Calculated properties

SiCl on Si-terminated tetragonal WSi$_{2}$(112) with 12.1 preadsorbed O atoms per nm², supercell area of 1.24 nm²
functional: rev-vdW-DF2
remark: the surface itself rearranges; the layer rearranges into a higher form than its reference, and a lower one may exist; an adsorbed state may be short-lived; may include a further rebuilding of the surface
q$_{ads}$ (Bader): -0.10 e
ΔΦ (after minus before adsorption): 0.19 eV
highest harmonic vibrational frequency of the adsorbate: 457 cm^-1

clean θ-TaN(0001) (Ta-terminated), ordered monolayer of the amine C8H19N (R-NH2 → RNH2*, R = octyl), surface density 4.48 molecules per nm², 1 in each cell
functional: BEEF-vdW on rev-vdW-DF2 geometries
remark: this kind of calculation missed its lab check; such changes were mostly too negative
overlayer-induced change in work function ΔW: -2.80 eV

the aqueous cleavage of the In-N bond of InF2(H2O)-NHIn(OH)2(H2O) (a cluster model of InN) by H2O2 (keeping its O-O bond), 3 further explicit waters, etchant at 1 mol/L, a path on which the metal first binds the new group
functional: ωB97M-V/SMD//B3LYP-D4
remark: this method missed its lab check; includes the metal's uptake of water; the metal may hold too few waters; forms with a further bridge, which can be much lower, were left out
ΔG of the reactant complex vs. separated reactants (25 °C): -52.3 kJ/mol
activation free energy from the separated reactants to the first transition state (In–O bond formation) at 25 °C: -23.6 kJ/mol
Gibbs free energy of the intermediate (bond intact, new non-water ligand on the metal) relative to the separated reactants at 25 °C: -46.9 kJ/mol
Gibbs free energy of TS2 (In–N bond cleavage with 2 H transfers) relative to the separated reactants at 25 °C: 18.9 kJ/mol
Gibbs free energy of the product complex relative to the separated reactants at 25 °C: -60.8 kJ/mol

gaseous Hf(O)H, name: hydridooxohafnium
functional: CCSD(T)//ωB97X-D3(BJ)
adiabatic electron affinity: 1.69 eV

OH-terminated 4H-SiC(0001) (one OH per surface Si atom), Si atom (in SiH3; bonded to 3 H, and to O of the surface) of the adsorbed product of the step O-H* + SiH3(NiPr2) → O-SiH3* + HNiPr2, θ = 1.02 nm⁻²
functional: PBEsol ΔSCF on r2SCAN+rVV10 geometries
remark: not checked against measurements; an idealized termination; the product may have lower forms
Si 2p3/2 binding energy shift relative to Si bonded to 3 H and N in gas-phase SiH$_{3}$(NiPr$_{2}$): -0.19 eV

reaction Al(acac)(CH3)2* → Al(acac)(CH3)* + CH3* on Al/Cu-terminated η2-CuAl(001) (axes b < c < a), acac: acetylacetonate
functional: rev-vdW-DF2
remark: this method missed its lab check
reaction barrier measured from the adsorbed reactant: 0.36 eV
E$_{TS}$ relative to the gas-phase reactant: -1.85 eV

unsupported 6-cation-layer (100) slab cleaved from ferroelectric o-HfO$_{2}$ (Pca21), c is the polar axis, 1×2 cell, bare, 1 Ta substituting Hf plus 1 N substituting O per 51 Å² cell, in the second cation layer
functional: one-shot HSE06 on r2SCAN+rVV10 orbitals and geometries
remark: not checked against measurements; the doped film is only metastable
Ta substitution energy, monoclinic TaON in, monoclinic HfO$_{2}$ out: 0.329 eV per Ta

hafnon (hafnium orthosilicate), defect pair of a P-on-Si substitution and a vacancy on the Si sublattice, charge 0, C1 symmetry, atom: the defect's O, with 1 O and 2 Hf as neighbours
functional: r2SCAN
largest eigenvalue of the on-site force-constant matrix (all other atoms held fixed): 42.8 eV/Å²
intermediate principal value of the onsite force-constant tensor Φ$_{ii}$ (all other atoms clamped): 14.8 eV/Å²
self-force constant along the softest principal axis with the rest of the lattice frozen: 4.11 eV/Å²

Mo (bcc) sigma-5 (210)[001] symmetric tilt boundary containing Pt, on the Mo site under the strongest compression, 1 solute/0.89 nm²
functional: r2SCAN
remark: this method missed its lab check
dopant or impurity segregation energy, bulk Mo substitutional site as zero (negative if trapped): -0.91 eV

(La, Mo) co-doped monoclinic Hf$_{0.5}$Zr$_{0.5}$O$_{2}$ (P21/c) with 12.5% La and 6.25% Mo on the cation sites, stress-free, Hf$_{13}$Zr$_{13}$La$_{4}$Mo$_{2}$O$_{64}$ SQS supercell, one configuration
functional: r2SCAN+rVV10
remark: the monoclinic phase is strongly distorted
beta angle of the monoclinic unit cell: 96.5 degrees
volume/cation: 36.40 Å^3

clean Cu(111) surface, band of the antisymmetric C-H stretch of CH3 bonded to Si (6 modes per cell) at the reacting site after the step SiMe3(NMe2) → SiMe3* + NMe2*, 0.9 nm² surface cell
functional: rev-vdW-DF2
remark: such values missed their lab check in r2SCAN+rVV10; the product may have lower forms
harmonic vibrational frequency (intensity-weighted average): 2986 cm^-1

gallium zinc oxide (amorphous, 1 Ga per 5 Zn), Ga atom (neighbours O at 1.82, 1.82, 1.83 and 1.93 Å; nearest metal Zn at 3.04 Å; 2.48 Å from the defect) at interstitial H (charge +1; as a hydroxyl; nearest metals Ga at 2.5 Å, Zn at 2.6 Å, Zn at 2.9 Å, Zn at 2.9 Å and Zn at 3.0 Å)
functional: LAK on r2SCAN geometries
remark: such values missed their lab check; a learned potential made the glass
⁷¹Ga C_Q: 18.7 MHz
EFG asymmetry parameter η: 0.73